DFT results

When Zn$_{6}$Al$_{10}$B (space group R3m, No. 160) is calculated with r²SCAN, the net magnetization is 0.00 μB per atom.
When Zr4Co7Sn4 (space group I-42m) (elements: metals) is calculated with r²SCAN (remark: another defect is cheaper), the minimum swap energy ΔE$_{swap}$ over pairs of unlike atoms is 2.85 eV.
We ran GGA-PBEsol on W$_{2}$AlGeB$_{2}$ (space group Amm2, No. 38) and found that its formation enthalpy is -0.16 eV/atom.
We ran r²SCAN on Ba$_{3}$ZnO$_{4}$ (space group Cmm2, No. 35) and found that its volume is 18.7 Å³/atom.
When the (010) Bi$_{7}$As$_{9}$O$_{24}$ surface (space group P1, No. 1) is calculated with r²SCAN, the γ$_{surf}$ is 0.12 J m-2.
We ran the study of doping limits (r2SCAN, against HSE06's band edges) on wurtzite-derived orthorhombic ZnSnN$_{2}$ (space group Pna2$_{1}$, No. 33) and found that its n-type doping limit below the CBM is -0.97 eV and its p-type Fermi level limit above E$_{v}$ is 0.90 eV.
We ran r²SCAN on interstitial H in K6Ba2Pt15 (space group R-3m) and found that its change in the cell's net magnetic moment due to a single hydrogen interstitial is 0.00 Bohr magnetons.
We ran r²SCAN on Li$_{5}$Ba$_{6}$Cu$_{5}$MgGe$_{4}$Si$_{2}$S$_{24}$ (space group P1, No. 1) and found that its bulk modulus is 48 GPa.
When SrBe$_{4}$O$_{5}$ (space group Pnna, No. 52) is calculated with r²SCAN, the volume is 9.1 Å³/atom.
We ran r²SCAN on the (011) In$_{3}$TaO$_{7}$ surface (space group C222$_{1}$, No. 20) and found that its valence band maximum below the vacuum level is 7.02 eV.
When HfTi$_{4}$N$_{6}$ (space group Cmcm, No. 63) is calculated with r²SCAN, the net magnetization is 0.00 μB per atom.
We ran r²SCAN on the (01-15) Ca$_{3}$Ag$_{2}$Al$_{7}$ surface (space group R-3m, No. 166) and found that its work function is 3.52 eV.
We ran r2SCAN+rVV10 on Pt$_{2}$SbP$_{3}$ (space group P2$_{1}$, No. 4) and found that its net magnetization is 0.00 μB per atom.
When the (001) Ta$_{6}$Ga$_{2}$Ge$_{9}$As surface (space group C2, No. 5) is calculated with r²SCAN, the γ$_{surf}$ is 1.42 J m-2.
When Ca$_{3}$CdO$_{4}$ (space group Cmmm, No. 65) is calculated with HSE, the computed E$_{gap}$ is 4.25 eV.
When a neutral O vacancy in SrLaScTiO6 (space group Pc) is calculated with r2SCAN+U, the change in total supercell magnetisation on introducing a vacancy is 2 Bohr magnetons.